Simulation summary

trigonal Cu7S3Cl4 [P3m1]
functional: r²SCAN
minimum plasma energy over polarizations: 0.16 eV
principal plasma energy ratio ħω_p,mid/ħω_p,max: 1
fraction of incident solar radiation absorbed by a flat surface: 64 %
light transmittance τv of a layer of thickness 200 nm under daylight illumination: 19 %
plasmonic quality factor −ε1/ε2 at 555 nm: 0.00
optical reflectance for 555 nm light: 4 %

CsKAs [R-3m]
functional: r2SCAN+rVV10
calculated Eg (direct): 0.66 eV

NaInS2 [R-3m]
functional: HSE
total magnetic moment per atom: 0.00 μ_B/atom

pseudobrookite-type TiSc2O5
functional: TASK
calculated min. direct gap minus Eg (TASK mGGA): 0.11 eV

tetragonal Zr3SiO8 [I-42m]
functional: r²SCAN
bulk elastic modulus: 228 GPa

Cr2S3 [R-3c]
functional: r²SCAN
maximum atomic magnetic moment μ_max: 2.79 μB
μ0M: 0.82 T
energy of the lowest non-ferromagnetic order relative to the ferromagnetic state: 23 meV per magnetic atom
experimental value: Cr2S3 (β, R-3): ordered moment 1.82 μB (for Cr, 4.2 K, Cr III site)

orthorhombic lithium beryllium silicate (Li2BeSiO4) [C2221], (110) slab
functional: r²SCAN
ionization potential (IP): 6.72 eV

trigonal Bi2Mg2Ba [P-3m1], (01-11) slab
functional: r²SCAN
ionization potential (IP): 3.81 eV

Be5PtTe6 [P-4m2]
functional: HSE
calculated band-gap energy: 1.21 eV

BaMg3AgIn [P-6m2]
functional: r²SCAN
V/N: 27.0 Å³/atom

orthorhombic tin(II) sulfate (SnSO4) [Pnma], window: 120 400
functional: r²SCAN
phonon frequency ω of the strongest Raman-active mode with 120 < ω < 400 cm⁻¹: 260 cm-1
Raman efficiency of the most intense line between 120 and 400 cm⁻¹: 113.9 10⁻⁹ per cm and steradian
total Raman efficiency S_tot in the 120–400 cm⁻¹ window without LO lines: 201.7 10⁻⁹ per cm and steradian
integrated intensity of the strongest Raman peak between 120 and 400 cm⁻¹ relative to the whole spectrum: 26 %
maximum zone-center phonon frequency without the nonanalytic correction: 1247 cm-1

orthorhombic Ga3GeCN3 [Pmn21]
functional: r²SCAN
total magnetic moment per atom: 0.00 μ_B/atom

monoclinic HfLi2Cs2O4 [C2/m], temperature: 300
functional: HSE
lattice thermal conductivity along the c axis at 300 K (BTE, HSE06): 0.69 W/(m K)

monoclinic TaCs3Sb8 [C2]
functional: r2SCAN+rVV10
formation energy from the elements: -0.30 eV/atom

rhombohedral TaFeCa2O6 [R3]
functional: r2SCAN+U+rVV10
bulk elastic modulus: 169 GPa

HfI2 [P63/mmc]
functional: G0W0@r2SCAN
G0W0 onset of fast impact ionisation for electrons: 2.8 eV
calculated Eg (G0W0, as used in the ionization rates): 0.75 eV
onset energy of fast impact ionization for holes (G0W0): 4.9 eV
G_0W_0 lifetime τe at E − E_CBM = 15 eV: 0.50 fs